Within r²SCAN + spin-orbit coupling, holes in the valence band of CuMgLaP2 (P3m1) (remark: The undoped crystal's own electrons and holes change the coefficient by 10 μV/K or more up to 10¹⁸ per cm³ at 600 K and up to 10¹⁹ at 900 K, and the second set's often at heavier doping and lower temperature too. Those values hang on the gap, and on giving electrons and holes the same relaxation time. r2SCAN usually makes a gap too narrow. HSE06 gives these bands a gap of 1.03 eV) is found to have a peak relaxation-time-normalized power factor at room temperature of 7.4 ×10¹⁰ W/(m K² s), a peak relaxation-time-normalized power factor at 600 K of 25 ×10¹⁰ W/(m K² s) and a peak relaxation-time-normalized power factor at 900 K of 49 ×10¹⁰ W/(m K² s).